Calculated properties

formula  symmetry  case  method  remark  result
CaGa4O7  C2/c  Be substituting for Ga (site 2 of 2), 1 in 8  DFT (r2SCAN)  -  net spin moment of the cell 1 μB; largest spin moment on one atom 0.191 μB
Cs2InCrI6  Fm-3m  neutral Cs vacancy, 40-atom cell  mBEEF  not the ground state; doubtful: the moment doesn't fit the electron count, so bands are partly filled on this k-mesh  net spin moment of the cell 12 μB; largest spin moment on one atom 3.334 μB
Ru$_{2}$NaKO$_{6}$  C2/c  cesium substitutional on potassium (CsK), 1 out of 4  r2SCAN+D3(BJ)  not the ground state  net spin moment of the cell 8 μB; largest spin moment on one atom 0.484 μB
zinc-blende GaSb  F-43m  Ag substituting for Ga, 3.7% Ag  optPBE-vdW  doubtful  net spin moment of the cell 0.462 μB; largest spin moment on one atom 0.031 μB
Sc$_{2}$S$_{2}$Se  Immm  phosphorus substitutional on selenium (PSe), 1 out of 7  TASK  -  net spin moment of the cell 1 μB
TlNaCs$_{2}$F$_{6}$  Fm$\bar{3}$m  neutral missing cesium atom (VCs), simulation box of 40 atoms  DFT (r2SCAN)  -  net spin moment of the cell 1 μB; largest spin moment on one atom 0.042 μB
Ca$_{2}$GeSiN$_{4}$  I$\bar{4}$  bismuth substitutional on silicon (BiSi), 1 out of 4  DFT (r2SCAN)  -  net spin moment of the cell 1 μB; largest spin moment on one atom 0.164 μB
Cu$_{3}$FrS$_{2}$  P$\bar{3}$m1  neutral sulfur-on-copper antisite defect (SCu), simulation box of 36 atoms  DFT (r2SCAN)  doubtful  net spin moment of the cell 0.484 μB; largest spin moment on one atom 0.073 μB
Ca$_{3}$Sr$_{3}$As$_{4}$P$_{2}$  P$\bar{6}$2m  neutral missing phosphorus atom (VP), simulation box of 36 atoms  rSCAN  -  net spin moment of the cell 0.999 μB; largest spin moment on one atom 0.049 μB
Mo$_{4}$SSe$_{2}$Te$_{5}$  P3m1  neutral missing selenium atom (VSe) (site 2 of 2), simulation box of 36 atoms  DFT (r2SCAN)  doubtful  net spin moment of the cell 0.122 μB; largest spin moment on one atom 0.038 μB
VO$_{3}$  C2/m  phosphorus substitutional on oxygen (P$_{O}$) (site 3 of 6), 8.33% P doping  rVV10  -  net spin moment of the cell 3 μB; largest spin moment on one atom 0.953 μB
Sn2La2O7  Fd-3m  Sn-site Re, 1-in-8 replacement  vdW-DF-C09  -  net spin moment of the cell 3 μB; largest spin moment on one atom 2.123 μB
MnHgF$_{6}$  R$\bar{3}$  neutral missing mercury atom (VHg), simulation box of 32 atoms  DFT (PBEsol)  -  net spin moment of the cell 10 μB; largest spin moment on one atom 2.437 μB
ZrMo3S5Te3  P3m1  Se substituting for S (site 4 of 5), 1 in 20  HSEsol  doubtful: the run may have ended in a false, metastable or unconverged electronic or spin state  net spin moment of the cell 1.844 μB; largest spin moment on one atom 0.212 μB
AlBN2  Imm2  Zn substituting for B (site 1 of 3), 25% Zn  DFT-LDA  doubtful  net spin moment of the cell 0.105 μB; largest spin moment on one atom 0.045 μB
barium indate  Pmm2  cadmium substitutional on indium (CdIn) (6-fold site), 25% Cd doping  r2SCAN+D3(BJ)  doubtful  net spin moment of the cell 0.375 μB; largest spin moment on one atom 0.083 μB
CrRbC$_{2}$O$_{6}$  R$\bar{3}$  neutral missing carbon atom (VC), simulation box of 40 atoms  r2SCAN+rVV10  -  net spin moment of the cell 8 μB; largest spin moment on one atom 2.581 μB
Al$_{3}$In$_{2}$P$_{3}$Sb$_{2}$  R3m  cadmium substitutional on indium (CdIn) (next to 1 P and 3 Sb), 1 out of 8  AM05  doubtful  net spin moment of the cell 0.136 μB; largest spin moment on one atom 0.012 μB
GaIn$_{3}$Se$_{3}$S  -  zinc substitutional on gallium (ZnGa) (next to 1 In, 1 S and 2 Se) in a sheet, 1 out of 4  DFT (PBEsol)  -  net spin moment of the cell 1 μB; largest spin moment on one atom 0.115 μB
Pb$_{2}$BaS$_{3}$  P$\bar{3}$m1  phosphorus substitutional on sulfur (PS) (next to 3 Ba and 3 Pb), 16.7% P doping  r2SCAN+rVV10  doubtful: the moment doesn't fit the electron count, so bands are partly filled on this k-mesh  net spin moment of the cell 0.755 μB; largest spin moment on one atom 0.153 μB
theta-alumina  -  hydrogen substitutional on oxygen (HO) (site 1 of 3), 2.78% H doping  DFT (r2SCAN)  -  net spin moment of the cell 1 μB; largest spin moment on one atom 0.111 μB
HgCdMgS$_{3}$  Cm  neutral missing mercury atom (VHg) (site 2 of 2), simulation box of 24 atoms  DFT (PBEsol)  doubtful: the moment doesn't fit the electron count, so bands are partly filled on this k-mesh  net spin moment of the cell 0.651 μB; largest spin moment on one atom 0.111 μB
quadruple perovskite CaCu3Mn4O12  Im-3  Fe substituting for Mn, 25% Fe  PBEsol+U  -  net spin moment of the cell 16 μB; largest spin moment on one atom 4.158 μB
CrSeI  P2$_{1}$/m  antimony substitutional on selenium (SbSe), 1 out of 8  LAK  -  net spin moment of the cell 23 μB; largest spin moment on one atom 3.232 μB
lanthanum zirconate  Fd$\bar{3}$m  lutetium substitutional on zirconium (LuZr), 1 out of 8  DFT (PBEsol)  doubtful: the moment doesn't fit the electron count, so bands are partly filled on this k-mesh  net spin moment of the cell 0.824 μB; largest spin moment on one atom 0.078 μB
double perovskite La$_{2}$MgGeO$_{6}$  -  arsenic substitutional on oxygen (AsO), 1 out of 18  r2SCANh  doubtful  net spin moment of the cell 0.500 μB; largest spin moment on one atom 0.223 μB
YBiCl6  C2  Se substituting for Cl (site 2 of 3), 1 in 24  DFT (r2SCAN)  -  net spin moment of the cell 1 μB; largest spin moment on one atom 0.706 μB
Zn$_{3}$Mg$_{3}$S$_{4}$Se$_{2}$  Cm  arsenic substitutional on selenium (AsSe) (next to 2 Mg and 2 Zn), 1 out of 6  DFT (r2SCAN)  -  net spin moment of the cell 1 μB; largest spin moment on one atom 0.381 μB
zinc blende aluminum phosphide  F$\bar{4}$3m  tellurium substitutional on aluminum (TeAl), 3.7% Te doping  optB86b-vdW  doubtful  net spin moment of the cell 0.002 μB; largest spin moment on one atom 0.000 μB
strontium orthogermanate  P2$_{1}$/c  platinum substitutional on germanium (PtGe), 1 out of 4  DFT (PBEsol)  -  net spin moment of the cell 2 μB; largest spin moment on one atom 0.706 μB
L12 Pt$_{3}$Co  -  tantalum substitutional on cobalt (TaCo), 1 out of 8  hybrid DFT (HSE06)  doubtful  net spin moment of the cell 24.24 μB
Bi$_{2}$Ca$_{2}$RbCs  P4mm  neutral missing bismuth atom (VBi) (site 1 of 2), simulation box of 24 atoms  DFT (r2SCAN)  -  net spin moment of the cell 1 μB; largest spin moment on one atom 0.053 μB